{"compound": "ZnGeSe3", "space_group": "R-3", "method": "optB86b-vdW", "remark": "doubtful: it includes the strain energy of another functional's geometry", "formation energy per atom [eV atom⁻¹]": -0.25}
{"compound": "Li3AgSn2O6", "space_group": "P2_1", "method": "PBEsol", "formation energy per atom [eV atom⁻¹]": -1.44}
{"compound": "Ba2LaHfO6", "space_group": "C2/m", "method": "r2SCAN", "formation energy per atom [eV atom⁻¹]": -3.22}
{"compound": "Pt3CuAl2", "space_group": "P3m1", "method": "HSE06", "formation energy per atom [eV atom⁻¹]": -0.41}
{"compound": "PdPt3Zn4", "space_group": "P4/mmm", "method": "r2SCAN", "formation energy per atom [eV atom⁻¹]": -0.62}
{"compound": "YIr2Sn", "space_group": "I4/mmm", "method": "MACE-MPA-0 (machine-learned potential)", "formation energy per atom [eV atom⁻¹]": -0.51}
{"compound": "LuBi3O4Br4", "space_group": "I4mm", "method": "rVV10", "formation energy per atom [eV atom⁻¹]": -1.79}
{"compound": "Mn2GaSi", "space_group": "P4/mmm", "method": "PBEsol", "formation energy per atom [eV atom⁻¹]": -0.25}
{"compound": "Ca3Sr3As4P2", "space_group": "P-62m", "method": "rSCAN", "remark": "doubtful: it includes the strain energy of another functional's geometry", "formation energy per atom [eV atom⁻¹]": -1.25}
{"compound": "CuZnCl3", "space_group": "Cmc2_1", "method": "LDA", "remark": "doubtful: it includes the strain energy of another functional's geometry", "formation energy per atom [eV atom⁻¹]": -0.92}
{"compound": "Ta3B4", "space_group": "Immm", "method": "HSE06", "formation energy per atom [eV atom⁻¹]": -0.88}
{"compound": "BAlIn2N3P", "space_group": "Amm2", "method": "PET-OMat-S (machine-learned potential)", "formation energy per atom [eV atom⁻¹]": -0.27}
{"compound": "CrV2ScN", "space_group": "P4/mmm", "method": "PBEsol", "formation energy per atom [eV atom⁻¹]": -0.42}
{"compound": "Pt2CuZn", "space_group": "Pmm2", "method": "WC", "remark": "doubtful: it includes the strain energy of another functional's geometry", "formation energy per atom [eV atom⁻¹]": -0.28}
{"compound": "In2Ga2SSe3", "space_group": "Cm", "method": "r²SCAN+D3(BJ)", "formation energy per atom [eV atom⁻¹]": -0.68}
{"compound": "LiAlSe2", "space_group": "I4/mcm", "method": "PBEsol", "formation energy per atom [eV atom⁻¹]": -0.96}
{"compound": "SrPt2ZnMg", "space_group": "I-4m2", "method": "PBEsol", "formation energy per atom [eV atom⁻¹]": -0.69}
{"compound": "Ta2V3Cu", "space_group": "R-3m", "method": "PBEsol", "formation energy per atom [eV atom⁻¹]": -0.02}
{"compound": "HfCuIn", "space_group": "P6_3mc", "method": "PBEsol", "formation energy per atom [eV atom⁻¹]": -0.19}
{"compound": "Ag2ZnSiS2TeSe", "space_group": "Cm", "method": "MACE-MPA-0 (machine-learned potential)", "formation energy per atom [eV atom⁻¹]": -0.35}
{"compound": "Ga3B2As5", "space_group": "Imm2", "method": "LDA", "remark": "doubtful: it includes the strain energy of another functional's geometry", "formation energy per atom [eV atom⁻¹]": -0.08}
{"compound": "TlClBr2", "space_group": "P1", "method": "PET-MAD-S 1.6+D3(BJ) (machine-learned potential)", "formation energy per atom [eV atom⁻¹]": -0.85}
{"compound": "Sc6Au4AlIn", "space_group": "I4/mmm", "method": "r²SCAN+rVV10", "formation energy per atom [eV atom⁻¹]": -0.75}
{"compound": "CoIr3Ge4", "space_group": "Pm", "method": "LDA", "remark": "doubtful: it includes the strain energy of another functional's geometry", "formation energy per atom [eV atom⁻¹]": -0.25}